formula & symmetry & method & remark & mixing energy relative to K$_{3}$Ag$_{3}$Bi$_{2}$ and K$_{3}$Ag$_{3}$P$_{2}$ in the R$\bar{3}$m structure [meV per atom] \\
\hline
K$_{3}$Ag$_{3}$BiP (potassium silver bismuth phosphide) & R3m & HSE06 & doubtful: it includes the strain energy of another functional's geometry & 15.09 \\